Calculated properties

CuO [P4_2/mmc] | DFT-LDA | DOS within ~0.2 eV of EF: 0.553 states/eV per atom | mean Fermi velocity ⟨vF⟩: 3.014 10⁵ m/s
Sn2NiCu2Ag3 [R3m] | rSCAN | DOS within ~0.2 eV of EF: 0.318 states/eV per atom